Computed values

1. La2Ni3ZnSb4 (P-4m2), -0.5% uniaxial strain along [110]: PBEsol+DMFT theoretical E_g 0.0 eV